DFT results

LaScMgZn [P4mm] by r2SCAN -> resistivity–mean free path product along the worst axis 23.8 ×10⁻¹⁶ Ω m², spin polarization of the current -34 %
V4Mo2C3As3 [C2/c] by r2SCAN -> resistivity–mean free path product along the worst axis 16.7 ×10⁻¹⁶ Ω m²
Mn3GeN [I4/mcm] by r2SCAN -> resistivity–mean free path product along the worst axis 21.6 ×10⁻¹⁶ Ω m², spin polarization of the current -1 %
tetragonal MoBe12 [I4/mmm] by r2SCAN -> resistivity–mean free path product along the worst axis 28.8 ×10⁻¹⁶ Ω m²
orthorhombic Ca2PtIn [Amm2] by r2SCAN -> resistivity–mean free path product along the worst axis 31.7 ×10⁻¹⁶ Ω m²
monoclinic Ba4RhSe [C2/m] by r²SCAN+rVV10 -> resistivity–mean free path product along the worst axis 66.7 ×10⁻¹⁶ Ω m², spin polarization of the current -21 %
orthorhombic SrSn5 [Immm] by r2SCAN -> resistivity–mean free path product along the worst axis 29.4 ×10⁻¹⁶ Ω m²
rhombohedral Pd4Cu2Ag [R-3m] by r2SCAN -> resistivity–mean free path product along the worst axis 17.8 ×10⁻¹⁶ Ω m²
tetragonal HfAu2Zn [P4/mmm] by r2SCAN -> resistivity–mean free path product along the worst axis 15.0 ×10⁻¹⁶ Ω m², spin polarization of the current 3 %
orthorhombic AuZnGa4 [P222] by r2SCAN -> resistivity–mean free path product along the worst axis 15.2 ×10⁻¹⁶ Ω m²
rhombohedral Ca2YAl9 [R-3m] by r2SCAN -> resistivity–mean free path product along the worst axis 20.7 ×10⁻¹⁶ Ω m²
ZrPt2Cu [Pmmn] by r2SCAN -> resistivity–mean free path product along the worst axis 26.3 ×10⁻¹⁶ Ω m²
orthorhombic Hf2ZrCo [Cmcm] by r2SCAN -> resistivity–mean free path product along the worst axis 33.5 ×10⁻¹⁶ Ω m²
Ba2BiSb2 [Immm] by r²SCAN+rVV10 -> resistivity–mean free path product along the worst axis 249 ×10⁻¹⁶ Ω m²
tetragonal NbWAl6 [P4/mmm] by r2SCAN -> resistivity–mean free path product along the worst axis 25.9 ×10⁻¹⁶ Ω m²
hexagonal Mg3AuGa3Ge2 [P-62m] by r2SCAN -> resistivity–mean free path product along the worst axis 19.9 ×10⁻¹⁶ Ω m²
tetragonal HfZrTiZn [P4mm] by r2SCAN -> resistivity–mean free path product along the worst axis 21.7 ×10⁻¹⁶ Ω m²
rhombohedral CaPdCuZn [R3m] by r2SCAN -> resistivity–mean free path product along the worst axis 17.9 ×10⁻¹⁶ Ω m²
orthorhombic HfTi4In [Cmmm] by r2SCAN -> resistivity–mean free path product along the worst axis 40.0 ×10⁻¹⁶ Ω m²
tetragonal Co2CrGa [P4/mmm] by r2SCAN -> resistivity–mean free path product along the worst axis 12.8 ×10⁻¹⁶ Ω m², spin polarization of the current 32 %
tetragonal TiNb2 [I4/mmm] by r2SCAN -> resistivity–mean free path product along the worst axis 7.71 ×10⁻¹⁶ Ω m²
tetragonal Ti3VRh12 [P4/mmm] by r2SCAN -> resistivity–mean free path product along the worst axis 9.92 ×10⁻¹⁶ Ω m²
orthorhombic LaWMoSi2C [Pmmm] by r2SCAN -> resistivity–mean free path product along the worst axis 21.6 ×10⁻¹⁶ Ω m²
monoclinic Y2Fe2CP2 [C2/m] by r2SCAN -> resistivity–mean free path product along the worst axis 37.6 ×10⁻¹⁶ Ω m²